DFT results

HSE06 hybrid DFT gives MgPb₄SSe₄ in I4/m, No. 87 (ε_biax = -1% in the (001) plane) a conduction-band effective mass of 0.21 m0.